Calculated properties

## ScNi2Sb (P63/mmc), (10-10) surface, 7.2 Å film
HSE06 results
computed band gap: 0.00 eV

## AuBe₁₂ (I4/mmm, No. 139), Cu on the Au site, 1 in 4
r2SCAN+D3(BJ) results
density of states within about 0.4 eV of the Fermi level: 0.229 states/eV per atom

## Bi₃Ag₄SbO₄S₄ (I4mm, No. 107)
r2SCAN+D3(BJ) results
remark: doubtful: the cell and its end members may not have kept one structure
energy of mixing from AgBiOS and AgSbOS in the P4/nmm structure: -9.036 meV/atom

## Pb₃SSeTe (C2/m, No. 12)
optPBE-vdW results
computed widest gap near the Fermi level: 0.459 eV
computed gap between filled and empty levels: 0.459 eV

## ZnP₂ (Pna2₁, No. 33), (100) facet, 18.4 Å film
PBEsol results
ionization energy: 5.05 eV

## Sn₂AuNi₂ (P3m1, No. 156), (11-20) facet, 8.5 Å film
HSE06 results
work function: 4.65 eV

## YInSeS2 (Cm)
rev-vdW-DF2 results
volume: 26.3 Å³/atom

## Sc₃BPb (R-3m, No. 166), Mg on the Pb site, 1 in 7
CAM-B3LYP results
remark: doubtful: the moment doesn't fit the electron count, so bands are partly filled on this k-mesh
computed gap between filled and empty levels: 0.000 eV
net spin moment of the cell: 0.999 μB
largest spin moment on one atom: 0.039 μB

## graţianite (Bi₂MnS₄), neutral antisite S on the Mn sublattice (site 1 of 2), 28-atom cell, from the pure elements
PBEsol results
remark: not the ground state
formation energy: 1.88 eV

## ScGdO₃ (P2₁/m, No. 11), (010) facet, 7.7 Å film
PBEsol results
mean distance to the nearest neighbour: 2.045 Å
distance between the film's outermost nuclei: 5.967 Å
shortest distance between two atoms: 1.965 Å

## Y2NiAl8 (P4/mmm), neutral Al-on-Y antisite, 33-atom cell
r2SCAN results
density of states within about 0.4 eV of the Fermi level: 0.317 states/eV per atom

## ordered GaP₀.₈₇₅As₀.₁₂₅ (Fmm2, No. 42)
HSE06 results
computed widest gap near the Fermi level: 2.172 eV
computed gap between filled and empty levels: 2.172 eV

## InNiPdY, thin film exposing the (110) face, about 9 Å thick, with Sn for the outermost In
r2SCAN results
density of states within about 0.2 eV of the Fermi level: 0.581 states/eV per atom

## Pt4CuSn (C2/m), (100) surface, 8.8 Å film
r2SCAN results
surface energy: 1.43 J/m2

## Ag₃AuY₄ (P4/mmm, No. 123), neutral vacancy on the Ag sublattice (site 1 of 2), 32-atom cell
r2SCAN results
density of states within about 0.4 eV of the Fermi level: 0.692 states/eV per atom

## NbHfCN (P3m1, No. 156), (11-20) facet, 4.7 Å film
LDA results
remark: doubtful: it includes the strain energy of another functional's geometry
surface energy: 3.47 J/m2

## 1T-HfSe2 (P-3m1), Ni substituting for Hf, 1 in 18
rVV10 results
computed gap between filled and empty levels: 0.023 eV

## BaB₂VO₆ (R-3, No. 148)
HSE06 results
computed gap between filled and empty levels: 2.746 eV
largest spin moment on one atom: 0.986 μB

## HgP2 (Pna21), (100) surface, 14.7 Å film
LDA results
electron affinity: 3.32 eV

## O₂I (P2₁/c, No. 14), neutral vacancy on the I sublattice (4-fold site), 24-atom cell
r2SCAN+D4 results
net spin moment of the cell: 1 μB
largest spin moment on one atom: 0.308 μB

## BaCaZn, (110) film, about 11 Å thick, with Sr for the outermost Ba
PBEsol results
density of states within about 0.2 eV of the Fermi level: 0.998 states/eV per atom

## BiInSe₂ (R3m, No. 160), (11-20) facet, 8.4 Å film
HLE17 results
electron affinity: 4.04 eV

## NbSiSb (P4/nmm, No. 129), (100) facet, 9.1 Å film
r2SCAN results
mean distance to the nearest neighbour: 2.658 Å
distance between the film's outermost nuclei: 7.443 Å
shortest distance between two atoms: 2.475 Å

## Ni₆Pd₃FeMn₂ (Amm2, No. 38), neutral vacancy on the Ni sublattice (next to 2 Fe, 2 Mn, 4 Ni and 4 Pd), 24-atom cell, from the pure elements
PBEsol results
formation energy: 1.80 eV